| Formula | Space group | Functional | Surface energy [J/m²] |
|---|---|---|---|
| Cu<sub>3</sub>GeTe<sub>4</sub>(001) | #121 | r2SCAN+rVV10 | 0.55 |